Computed values

At the DFT-PBEsol level, Mg2AgCd [Fm-3m] (at 8 GPa) shows a DOS within ~0.2 eV of EF of 0.247 states/eV per atom and an average Fermi velocity of 13.22 10⁵ m/s.

According to DFT-r2SCAN, AuCdSb3 [I4mm] (remark: doubtful) has a DOS within ~0.2 eV of EF of 0.433 states/eV per atom.

At the r²SCAN+rVV10 level, RuO2 [P42/mnm] shows a DOS within ~0.2 eV of EF of 0.487 states/eV per atom.

According to optB86b-vdW, MnFePt6 [P4/mmm] has a DOS within ~0.2 eV of EF of 0.886 states/eV per atom, a spin polarization near EF of -2.70 % and a largest atomic spin magnetic moment of 3.736 μ_B.